Calculated properties

gaseous SbCl2Br, name: bromodichloroantimony by binary-encounter-Bethe (BEB) theory on G0W0 levels//ωB97X-D3(BJ) (remark: this method missed its lab check) -> maximum total electron-impact ionization cross section 15.5 Å²
monolayer of NbOI₂-type NbOClBr (Cl and Br on alternate bridges, with the metals paired across Cl), relaxed from a polar start by r²SCAN+rVV10 (remark: not checked against measurements) -> valence band maximum relative to the vacuum above (at 0.25 of the way from X to S) -6.230 eV, conduction band edge at Y with respect to the vacuum level above the slab -5.133 eV